DFT results

| Crystal | Symmetry | Case | Functional | Remark | Result |
|---|---|---|---|---|---|
| H-terminated Si(111) with one H per top-layer Si atom | - | reaction Si-H* + HfCl4 → Si-HfCl3* + HCl (ligand exchange on a hydrogen-ended surface), cell cross-section 1.15 nm² parallel to the surface | transition-state theory on ωB97M-V//r2SCAN+rVV10 | not checked against measurements | decadic logarithm of the rate per available site in 1/s, from the gas phase over the barrier, at 1 Torr and 100 °C -22.8; decadic logarithm of the rate per available site in 1/s, from the gas phase over the barrier, at 1 Torr and 200 °C -17.7; decadic logarithm of the rate per available site in 1/s, from the gas phase over the barrier, at 1 Torr and 300 °C -14.3; decadic logarithm of the rate per available site in 1/s, from the gas phase over the barrier, at 1 Torr and 400 °C -11.9; log10(k/s⁻¹) from the adsorbed state at 100 °C -16.6; log10(k/s⁻¹) from the adsorbed state at 200 °C -10.4 |
| 6-atom Rh cluster on the TiN(111) surface terminated with a monolayer of NH substituting for the next N layer | - | before reaction with the surface | DFT (PBEsol) | the same calculation in r2SCAN+rVV10 missed its lab check; a lower flat form between the capping groups may have been missed; rests on an intact structure that is metastable against reacting with the surface; an idealized termination | energy of the heaped or upright form less the flat-lying form -3.09 eV |
| GaCl₃ adsorbate on the clean (110) surface of molybdenum | - | coverage 0.89 per nm², reacted: split into Ga (on Mo) and 3 × Cl (on Mo), 3 Ga-Cl bonds opened | r2SCAN+rVV10 | this method missed its lab check; counts from the monomer, though the vapour can be largely dimers | reactive adsorption energy relative to the gas-phase molecule (negative = exothermic) -5.88 eV |
| InGaZnO₄ (amorphous, low density, 4.75 g/cm³) | - | O atom (bonded to 3 In; 3.72 Å from the defect) at interstitial H (charge -1; as a hydroxyl; nearest metals Ga at 2.4 Å, Zn at 2.5 Å, In at 2.5 Å, Zn at 3.0 Å and In at 3.0 Å) | DFT (r2SCAN) | not checked against measurements; a learned potential made the glass; it may ionize in a larger cell; metals trap two of the electrons, and in HSE06 such forms are almost never as stable as charge +1; without the cell's charged background, about 0.2 eV higher per unit of positive charge; with the core hole its sign may differ | initial-state O 1s binding energy relative to the average for oxygen in the defect-free film -0.47 eV; initial-state O 1s core-level binding energy shift relative to the same atom in the defect-free structure -0.16 eV |
| W at the (202̄1)[12̄10] symmetric tilt grain boundary in hcp Ru | - | substitutional solute on the Ru site, 1.39 atoms nm⁻² | LAK + Landauer transport | the same calculation in r2SCAN missed its lab check on pure metals' clean boundaries; may not be converged | ΔRA relative to the clean boundary 0.059 fΩ m²; area-specific resistance 0.525 fΩ m²; mean electron reflectivity 44.1 %; conductance per area from the Landauer formula 0.8407 ×10¹⁵ S/m² |
| BN* dissociation to B* and N* on the Rh(111) surface | - | - | harmonic transition-state theory on RPBE//rev-vdW-DF2 | - | log₁₀ of the forward rate constant kf (s⁻¹) at 200 °C 0.7; log₁₀ of the forward rate constant kf (s⁻¹) at 300 °C 2.8; log₁₀ of the forward rate constant kf (s⁻¹) at 400 °C 4.3; base-10 logarithm of the per-site reverse rate constant in s⁻¹ at 300 °C and unit coverages 1.5 |
| TiBr₂⁻(g) → TiBr(g) + Br⁻(g) | - | - | ωB97M-V//ωB97X-D3(BJ) | not checked against measurements; a ground state's spin is unsure | dissociation energy at 0 K 2.47 eV |
| gaseous AlHMeCl | - | name: chlorohydrido(methyl)aluminium | binary-encounter-Bethe (BEB) theory on Hartree-Fock orbitals with an ωB97M-V threshold | not checked against measurements | k_ion (Maxwellian electrons, kBT = 2 eV) 1.8e-16 m³/s; k_ion (Maxwellian electrons, kBT = 3 eV) 1.7e-15 m³/s; k_ion (Maxwellian electrons, kBT = 5 eV) 1.2e-14 m³/s; k_ion (Maxwellian electrons, kBT = 10 eV) 6.7e-14 m³/s |
| Si(001)-(2×1) with SB steps having rebonded edges and Cl passivation away from the reaction site | - | reaction CH3* + H* → CH4(g) (recombinative desorption) at two neighbouring rebonded atoms at a step's foot (Si-CH3 and Ge-H), cell cross-section 4.73 nm² parallel to the surface | r2SCAN+rVV10 | - | TS distance between the C and H atoms that become bonded 1.36 Å; R(Si-C) in the transition-state geometry, bond broken 2.10 Å; R(Ge-H) in the transition-state geometry, bond broken 1.97 Å; lower bound on the imaginary mode frequency at the first-order saddle point 1176 cm^-1 |
| H₃O⁺-mediated Si–C bond hydrolysis in SiF₃–CH₃ (low-k SiCOH cluster model) in aqueous solution | - | 6 additional explicit water molecules, 1 M etchant, associative mechanism | ωB97M-V/C-PCM//B3LYP-D4 | this method missed its lab check; probably too high, as the hydronium must stay beside the bond | relative Gibbs energy of the pre-reactive complex (25 °C, separated reactants as zero) 36.9 kJ mol⁻¹; Gibbs free energy of the first transition state (Si-O bond formation and H transfer) relative to the separated reactants at 25 °C 73.6 kJ mol⁻¹; G(adduct intermediate) − G(separated reactants) at 25 °C 76.5 kJ mol⁻¹; ΔG‡(TS2) with respect to the separated reactants for Si–C scission with H transfer at 25 °C 169.2 kJ mol⁻¹; ΔG of the product complex vs. separated reactants (25 °C) -47.3 kJ mol⁻¹ |
| adsorbed BF₃ on hydroxylated hexagonal-phase La₂O₃(0001) with a hydroxyl density of 10.0 OH nm⁻² | - | adsorbed as the whole molecule, 0.83 per square nanometre | r2SCAN+rVV10 | not checked against measurements; one of several forms of this termination; the surface is metastable, as it has a lower form | E_ads (negative for stable adsorption) -2.47 eV |
| m-ZrO₂(1̄11) hydroxylated with 4.5 bridging OH nm⁻² | - | reaction [C4H9S]* + MoCl5 → Cl* + [C4H9S]MoCl4 at a full inhibitor layer of butanethiol (bound by BuSH + OH* → C4H9S* + H2O; 3.0 per nm²), cell footprint 1.33 nm² | optB88-vdW//r2SCAN+rVV10 | not checked against measurements; in the adsorbed product the ligand only bridges to the surface | reaction energy from the separated reactants to the adsorbed products -2.21 eV |
| MgO | Fm-3m | N on O's site, charge +2, spin 1/2, about C2v symmetry, nucleus: N with 1 O at 1.46 Å and 4 Mg at 1.98 to 2.33 Å, part of the defect and with the most spin | PBEsol on HSE06 geometries | this charge is never the stable one | ¹⁴N Fermi contact hyperfine constant 15.3 MHz; dipolar hyperfine coupling T of ¹⁴N (A∥ = A_iso + 2T) 33.0 MHz; ¹⁴N NQCC -8.13 MHz; atomic spin population (Voronoi partitioning) 0.638 electrons |
| reactant complex of the gas-phase protolysis Ir(acac)(CO)2 + HCOOH → Ir(HCOO)(CO)2 + Hacac | - | singlet; Hacac: acetylacetone (enol), acac: acetylacetonate | ωB97M-V//ωB97X-D3(BJ) | not checked against measurements | enthalpy minus the summed enthalpies of the isolated reactants, all at 298 K -29.5 kJ mol⁻¹ |
| aqueous [Co(C2H3N3)(OH)(H2O)4]²⁺ | - | octahedral, singlet, ligand bound by 1 ring N, protonated at ring N; ligand, in any protonation state: 1,2,4-triazole | ωB97M-V/SMD//B3LYP-D4 with no outer waters | - | intrinsic atomic orbital partial charge on cobalt 1.45 e; intrinsic atomic orbital charge on the 1,2,4-triazole ligand 0.36 e; average H2O ligand charge (IAO) 0.18 e; IAO charge on the hydroxide ligand -0.53 e; most positive IAO partial charge among the hydrogen atoms 0.451 e |
| boron arsenide (BAs) | F4̄3m | tensile axis ∥ [110], all other σij = 0 | DFT (r2SCAN) | - | energy relative to the unstrained structure at 1% tensile strain 1.3 meV per atom; energy relative to the unstrained structure at 2.5% tensile strain 8.1 meV per atom; energy relative to the unstrained structure at 5% tensile strain 30.5 meV per atom; energy relative to the unstrained structure at 7.5% tensile strain 64.7 meV per atom; energy relative to the unstrained structure at 10% tensile strain 108.7 meV per atom; energy relative to the unstrained structure at 12.5% tensile strain 160.3 meV per atom |
| dipolar dissociation (DD) channel e⁻ + TiF₃ → F⁻ + [TiF₂]⁺ + e⁻ (gas phase) | - | - | PBE0-D3(BJ)//ωB97X-D3(BJ) | not checked against measurements | reaction threshold energy from thermochemistry at 0 K 10.88 eV |
| sapphire (aluminum oxide) | - | Al-site As, ground-state configuration in each charge state | hybrid DFT (HSE06) | not checked against measurements | thermodynamic transition level ε(+2/0) relative to the valence band maximum at a hydrostatic volumetric strain of -1.5% 3.825 eV; thermodynamic transition level ε(+2/0) relative to the valence band maximum at a hydrostatic volumetric strain of +1.5% 3.667 eV; CTL (+2/0) referenced to the valence band edge, -2% in-plane biaxial strain on (001) 3.894 eV; CTL (+2/0) referenced to the valence band edge, +2% in-plane biaxial strain on (001) 3.371 eV; ε(+2/0) − E_VBM under [100] uniaxial stress at -1% strain 3.770 eV; ε(+2/0) − E_VBM under [100] uniaxial stress at +1% strain 3.677 eV |
| wurtzite-type AlN with calcium substituted on 16.7% and hafnium on 16.7% of the cation sites | - | fully relaxed, single Al₃₂Ca₈Hf₈N₄₈ SQS | DFT (PBEsol) | the same calculation in r2SCAN+rVV10 missed its lab check | square of the thickness-mode electromechanical coupling factor kt 12.5 % |
| monoclinic (P21/c) ZrO2 with Nb on 6.25% of the cation sites and N on 3.12% of the anion sites | - | stress-free, one quasi-random Zr30Nb2O62N2 cell | DFT (r2SCAN) | - | average low-frequency dielectric constant at constant strain 21.1; smallest principal component of the clamped static dielectric tensor 16.8; intermediate principal static dielectric constant (strain-clamped) 22.7; maximum principal static dielectric constant, strain-clamped 23.8 |
| amorphous In-Ga-Zn-O (In:Ga:Zn = 5:1:3) | - | Zn atom (bonded to 5 O; 2.62 Å from the defect) at interstitial H (charge -1; as a hydroxyl; nearest metals Zn at 2.3 Å, Zn at 2.6 Å, Zn at 2.6 Å, In at 2.7 Å and Ga at 3.0 Å) | HSE06 on r2SCAN geometries | such values missed their lab check; a learned potential made the glass; it may ionize in a larger cell; metals trap two of the electrons, and in HSE06 such forms are almost never as stable as charge +1 | C_Q (e²qQ/h) of ⁶⁷Zn 15.9 MHz |
| clean (111) facet of Cu | - | reaction [CH3S]* + Hf(NMe2)4 → NMe2* + [CH3S]Hf(NMe2)3 (Hf(NMe2)4 = tetrakis(dimethylamido)hafnium) at a full inhibitor layer of methanethiol (bound by MeSH → CH3S* + ½ H2; 6.1 per nm²), cell footprint 1.48 nm² | rev-vdW-DF2//r2SCAN+rVV10 | not checked against measurements; a lower path may exist; an unconfirmed saddle | ΔE‡ relative to the separated reactants 1.80 eV; activation barrier from the adsorbed state 2.39 eV |
| cleavage of the PtI₂–I bond in gas-phase PtI₃ | - | - | r2SCAN-D4//ωB97X-D3(BJ) | not checked against measurements; includes a large, rough spin-orbit shift | energy required to break the bond at T = 0 K 1.43 eV |
| amorphous indium gallium oxide (1:2 In:Ga) with one O replaced by N | - | O site, first coordination shell in the undefected structure: 3 Ga at 1.88, 1.91, 1.95 Å | HSE06 (relaxed in HSE06) | a learned potential made the glass; not checked against measurements, and a related check on crystals missed; one site in one model | (+/0) charge transition level below the CBM 1.11 eV; (0/−) charge transition level below the CBM 1.13 eV; (+/−) charge transition level above the VBM 1.91 eV; (+/0) charge transition level above the VBM 1.92 eV; (0/−) charge transition level above the VBM 1.90 eV |